[PBEsol] ordered Ge0.875Si0.125 (P3m1, trigonal), Mn on the Si site (Mn_{Si}), 1 out of 4 (remark: doubtful: the moment doesn't fit the electron count, so bands are partly filled on this k-mesh): net μ_spin per cell = 3.229 μ_B, highest spin moment of any atom = 3.138 μ_B
[PBE0] GaAlNP (P3m1), neutral Ga vacancy (next to 1 N and 3 P), under -1% of biaxial strain in the (0001) plane (on the ordered crystal's own axes), 32-atom cell (remark: doubtful): net μ_spin per cell = 0.500 μ_B, highest spin moment of any atom = 0.068 μ_B